Calculated properties

Calculations on a nanosheet of Cu2TeCl6 in #148 (number of layers: 2) with r²SCAN+D3(BJ) yield an electron affinity of 4.32 eV. With r²SCAN+SOC, we obtain for a (11-20)-oriented surface of titanium indium tin carbide Ti4InSnC2 in #187 (7.8 Å slab) an electronic DOS in a window of about ±0.2 eV centered on the Fermi energy of 0.617 states/eV per atom. Calculations on As on the Sb site in MnCa2SbO6 in #12 (1 of 4 replaced) with PBEsol+U (remark: not the ground state) yield a total magnetization of the cell of 16 Bohr magnetons and a highest spin moment of any atom of 3.828 Bohr magnetons. With r²SCAN, we obtain for the (001) surface of Ir5Rh4 in Immm (11.4 Å film) a surface energy per unit area of 3.05 J/m2. With GGA-PBEsol, we obtain for ZnCdIn2Ga2Se4Te4 in C2 a volume of 29.2 Å^3/atom. Calculations on the (100) surface of HfZn8 in I4/mmm (8.3 Å film) with r²SCAN yield a mean nearest-neighbour distance of 2.569 angstrom, a film thickness (nucleus to nucleus) of 7.034 angstrom and a shortest nearest-neighbor distance of 2.497 angstrom. Calculations on SnAg4Mg2GeSe8 in #5 with PBE0 (remark: doubtful: it includes the strain energy of another functional's geometry) yield a mixing energy relative to MgAg2GeSe4 and MgAg2SnSe4 in the I-4 structure of 2.402 meV/atom. With r²SCAN+SOC, we obtain for neutral H in an interstitial position in yttrium tin carbide Y2SnC in #166 (28-atom supercell, elemental reference states) (remark: doubtful: it includes the strain energy of another functional's geometry) an E_f of -0.24 eV. Calculations on a neutral Cu vacancy (next to 4 Ag and 8 Cu) in AgCu3 in P4/mmm (32-atom cell) with r²SCAN+SOC yield an electronic DOS in a window of about ±0.4 eV centered on the Fermi energy of 0.284 states/eV per atom. Calculations on Ge substituting for P in BaSrAg2P2 in P-3m1 (1 in 8) with PBEsol+D3 (remark: doubtful: the moment doesn't fit the electron count, so bands are partly filled on this k-mesh) yield a total magnetization of the cell of 0.500 Bohr magnetons and a highest spin moment of any atom of 0.113 Bohr magnetons. Calculations on a (100)-oriented surface of NbRh5 intermetallic in #65 (3.8 Å slab) with HISS yield a calculated E_gap of 0.00 eV. With HSE12s, we obtain for the (010) surface of CaYRhGa in Amm2 (6.0 Å film) an E_vac − EF of 3.43 eV. With r²SCAN, we obtain for the neutral Se self-interstitial in CuGeAsSe in #160 (28-atom supercell) a largest displacement of a host atom of 1.155 angstrom. Calculations on CsTaAs2O8 in C2/m with HSE06 yield a calculated density of 4.398 g/cm³, a mean nearest-neighbour distance of 1.822 angstrom, a unit-cell parameter a of 8.968 angstrom, a b-axis length of 5.460 angstrom, a c lattice constant of 9.141 angstrom and an angle β between the conventional lattice vectors a and c of 93.31 deg. Calculations on a neutral Ga-on-Al antisite (site 1 of 4) in InGa3Al4P8 in R3m (48-atom cell, from the pure elements) with GGA-PBEsol yield an E_f of 0.36 eV. Calculations on the zirconium titanium nickel germanide ZrTi2Ni4Ge4 in #44 with MACE-MPA-0 (machine-learned potential) yield a transverse elastic wave velocity in the polycrystal of 3.196 km s⁻¹ and a Debye temperature (elastic) of 435.7 K.